Simulation summary

a TiCuTlS3(152) slab (Cmcm) was studied in r²SCAN, where its surface energy equals 0.36 J/m².

Within r²SCAN, the (11-2) surface of Ca2Sc4SiSe5 (P2/m) is found to have a surface energy of 0.56 J/m².

a CdKAs(210) slab (Pbca) was studied in r²SCAN, where its surface energy equals 0.35 J/m².

Within r²SCAN, a half-Heusler BiNiLu(100) slab (no spin) is found to have a surface energy of 1.28 J/m².